Calculated properties

When LiLaVAs2 (Pmmm) (+3.6% biaxial strain in (100), no Poisson relaxation) is calculated with PBEsol, the D(E) averaged from about 0.2 eV below to about 0.2 eV above EF is 0.692 states/eV per atom, the degree of spin polarisation around EF is 26.55 %, the highest spin magnetic moment among all atomic sites is 1.866 μB and the mean in-plane stress σ∥ (positive = tensile) is 4.751 GPa.
When layered LiNiO2 (R-3m) (+3.6% biaxial strain in the (0001) plane) is calculated with SevenNet-0 (machine-learned potential), the volume per atom is 9.1 Å^3/atom.
When PdCu5Sn2 (Pmm2) is calculated with PET-OMat-S (machine-learned potential) (remark: without LO-TO splitting), the top zone-centre optical mode is 207 cm-1.
When Cd4SeTe3 (Pmm2) is calculated with RPBE (remark: doubtful: it includes the strain energy of another functional's geometry), the total-energy difference E − E_Cm is -5.40 meV/atom.
When Mn2Al2PbSn (P4mm) is calculated with LDA, the D(E) averaged from about 0.2 eV below to about 0.2 eV above EF is 0.749 states/eV per atom, the degree of spin polarisation around EF is -66.26 % and the highest spin magnetic moment among all atomic sites is 1.590 μB.
When Sc5InN6 (P2/m) (+1% uniaxial strain parallel to [010]) is calculated with r2SCAN (remark: without LO-TO splitting), the top zone-centre optical mode is 648 cm-1.
When a two-dimensional (2D) nanosheet of palladium selenite (PdSeO3) is calculated with HSE06, the calculated band gap Eg is 2.98 eV.
When CuIO3 (P63) is calculated with MACE-MPA-0 (machine-learned potential) (remark: doubtful: it relaxed to a cell whose proportions differ from the given one's by over 8%), the c44 is 9.10 GPa, the Poisson's ratio (Voigt–Reuss–Hill average) is 0.354, the longitudinal sound velocity vl (polycrystalline) is 2.753 km s⁻¹, the transverse sound velocity vt of the polycrystalline aggregate is 1.308 km s⁻¹ and the Debye temperature from elastic wave velocities is 174.8 K.
We ran GW (G₀W₀@PBE) on ScAl3N4 (Pm-3m) and found that its calculated lowest direct band-gap energy E_dir is 3.549 eV.
We ran CHGNet 0.3.0 (machine-learned potential) on LuGaAl2O6 (R3) ((10-10) in-plane biaxial strain of -1.2%) and found that its total energy per atom referenced to zero strain is 2.557 meV/atom and its mean in-plane stress σ∥ (positive = tensile) is -3.340 GPa.
When HfZrTi2N4 (Pmmm) is calculated with PBE, the E_f is -1.70 eV per atom.
When GaAlN2 (P3m1) (+2% uniaxial strain parallel to [0001]) is calculated with PBEsol, the volume per atom is 11.1 Å^3/atom.